Calculated properties

At the CCSD(T)//PBE0-D3(BJ) level, the gas-phase reaction SiMe2(NMe2)2 → SiHMe2(NMe2) + MeN=CH2 (remark: not checked against measurements) shows a ΔH(298 K) of reaction of 157.6 kJ/mol. According to PW6B95-D3(BJ)//ωB97X-D3(BJ), the gas-phase ligand exchange RhCl(CO)2 + Si2H6 → RhH(CO)2 + SiH3SiH2Cl (remark: not checked against measurements) has a molar reaction enthalpy Δ<sub>r</sub>H at T = 298 K of -1.6 kJ/mol. According to PW6B95-D3(BJ)//ωB97X-D3(BJ), the gas-phase reaction Mo(cyclo[CH2CHCHCHCHCHCH])(CO)2 + HOSiH2OSiH2OH → MoH(cyclo[CH2CHCHCHCHCHCH])(OSiH2OSiH2OH)(CO)2 (second reactant: a molecular model of a pair of neighbouring silanols; surface modeled: silica) (remark: not checked against measurements; a species has a lower, rearranged form) has a molar reaction enthalpy Δ<sub>r</sub>H at T = 298 K of -75.3 kJ/mol. At the PW6B95-D3(BJ)//ωB97X-D3(BJ) level, the gas-phase protolysis SiH2I2 + CH3OH → SiH2IOCH3 + HI shows a molar reaction enthalpy Δ<sub>r</sub>H at T = 298 K of -24.3 kJ/mol. At the PBE0-D3(BJ)//ωB97X-D3(BJ) level, the gas-phase reaction WCl5 + Si(OH)2(OSiH3)2 → W(OSi(OH)(OSiH3)2)Cl4 + HCl (second reactant: a molecular model of a geminal silanol; surface modeled: silica) (remark: not checked against measurements; strong spin-orbit coupling is left out) shows a molar reaction enthalpy Δ<sub>r</sub>H at T = 298 K of -47.8 kJ/mol. At the PW6B95-D3(BJ)//ωB97X-D3(BJ) level, the gas-phase protolysis Rh(EtCp)(CO)2 + HI → RhI(CO)2 + EtCpH (EtCpH: 1-ethylcyclopentadiene) (remark: the same calculation in ωB97M-V missed its lab check on transition metals' reaction enthalpies) shows a molar reaction enthalpy Δ<sub>r</sub>H at T = 298 K of 69.0 kJ/mol. At the r2SCAN-D4//ωB97X-D3(BJ) level, the gas-phase abstraction ScBr3 + H → ScBr2 + HBr (remark: the same calculation in ωB97M-V missed its lab check on transition metals' reaction enthalpies) shows a molar reaction enthalpy Δ<sub>r</sub>H at T = 298 K of 88.9 kJ/mol. According to CCSD(T)//PBE0-D3(BJ), the gas-phase reaction TeH(nPr) → TeH2 + propene (remark: not checked against measurements) has a ΔH(298 K) of reaction of 82.9 kJ/mol. At the ωB97M(2)//PBE0-D3(BJ) level, the gas-phase reaction SiBr3I → SiBr2I + Br (remark: not checked against measurements) shows an enthalpy change for the reaction at 298 K of 363.3 kJ/mol. At the ωB97M(2)//PBE0-D3(BJ) level, the gas-phase reaction Al(CH2CHCH2)(C2H5)2 → AlH(CH2CHCH2)(C2H5) + C2H4 (remark: the same calculation in ωB97M-V missed its lab check) shows an enthalpy change for the reaction at 298 K of 119.3 kJ/mol. At the r2SCAN+rVV10//PBE0-D3(BJ) level, the gas-phase reaction WOI4 → WOI3 + I (remark: not checked against measurements) shows an enthalpy change for the reaction at 298 K of 133.8 kJ/mol.